Calculated properties

1. trigonal SnSi5C3Ge3 (P3m1), aluminum substituting for silicon (AlSi) (site 1 of 5), 20% Al doping: GGA-PBE a 3.545 angstrom, cell parameter along the c axis 18.48 angstrom, mean separation between the doped site and its nearest neighbour (NN) 1.989 angstrom, ΔV/V (per-atom volumes) -0.049 %
2. orthorhombic LiC (Immm): GGA-PBEsol average high-frequency dielectric constant 3.419, static refractive index n(0) averaged over directions 1.849
3. In2AlGaMg2O8 (Pm): GGA-PBE average electron effective mass 0.27 m0
4. monoclinic V2NbTe6 (C2/m), neutral vanadium self-interstitial, 27 atoms per supercell: GGA-PBEsol maximum host-atom displacement Δr_max 0.133 angstrom
5. monoclinic NbW3Se3STe4 (Pm): optB88-vdW ΔE_f -0.40 eV/atom
6. tetragonal LaBiO2I2 (P4mm), isolated sheet, 1 ML: r2SCAN+rVV10 (remark: doubtful) ionization energy 6.75 eV
7. LaAuAl3 (I4mm), (100) surface, 4.4 Å film: GGA-PBE (remark: doubtful: it includes the strain energy of another functional's geometry) surface energy σ 1.19 J m⁻²
8. AuAg3, (0001) surface slab, ≈9 Å thick, Ag → Pd substitution at the outermost Ag sites: GGA-PBEsol mean distance to the closest neighbouring atom 2.789 angstrom, out-of-plane distance between the outermost atoms 6.972 angstrom, substituent–host NN distance in the slab 2.777 angstrom
9. tetragonal In3P2As (I-4m2), neutral phosphorus antisite on the arsenic site (PAs), 30-atom host supercell, chemical potentials taken from the elemental phases: GGA-PBEsol formation energy E_f -0.04 eV
10. trigonal InGa2Sb2As (P3m1), (11-20) facet, 4.3-Å-thick slab: GGA-PBEsol mean distance to the closest neighbouring atom 2.549 angstrom, geometric slab thickness excluding atomic radii 3.189 angstrom, minimum distance between any two atoms 2.405 angstrom
11. rhombohedral Pb2SnTiO6 (R3m), neutral tin antisite on the lead site (SnPb) (site 1 of 2), 30-atom host supercell, chemical potentials taken from the elemental phases: r²SCAN (remark: doubtful: it includes the strain energy of another functional's geometry) formation energy E_f 0.70 eV
12. AgAsO2 (C2), (001) surface, 6.3 Å film: SevenNet-l3i5+D3(BJ) (machine-learned potential) surface energy σ 0.49 J m⁻²